Computed values

fluorine-on-oxygen substitutional defect in InGaZnO4 (amorphous, low density, 5.53 g/cm³), at an O site originally bonded to Ga at 1.83 Å, Zn at 1.98 Å, In at 2.16 Å, Zn at 2.49 Å / DD-PBE0 (remark: a learned potential made the glass; not checked against measurements; one site in one model) / Fermi level, counted upwards from the conduction band minimum, at which the ion takes two electrons and parts into a neutral O vacancy and a distant ion (charge +1): 0.15 eV
F on O's site in amorphous Ga-Zn oxide (Ga:Zn = 1:5), at an O site originally bonded to Ga at 1.84 Å, Zn at 1.96 Å, Zn at 2.06 Å, Zn at 2.15 Å / HISS (remark: a learned potential made the glass; not checked against measurements; one site in one model) / Fermi level, counted upwards from the conduction band minimum, at which the ion takes two electrons and parts into a neutral O vacancy and a distant ion (charge +1): -0.28 eV
chlorine substituting for oxygen in amorphous gallium zinc oxide with Ga:Zn = 1:1, at an O site originally bonded to Ga at 1.85 Å, Ga at 1.89 Å, Zn at 1.97 Å / HISS (remark: a learned potential made the glass; not checked against measurements; one site in one model) / Fermi level, counted upwards from the conduction band minimum, at which the ion takes two electrons and parts into a neutral O vacancy and a distant ion (charge +1): -0.51 eV
substitutional chlorine impurity (Cl_O) in amorphous In-Ga-Zn-O of composition In:Ga:Zn = 1:3:6, at an O site originally bonded to Ga at 1.83 Å, Zn at 1.94 Å, Zn at 1.94 Å, Zn at 2.40 Å / HISS (remark: a learned potential made the glass; not checked against measurements; one site in one model) / Fermi level, counted upwards from the conduction band minimum, at which the ion takes two electrons and parts into a neutral O vacancy and a distant ion (charge +1): -0.26 eV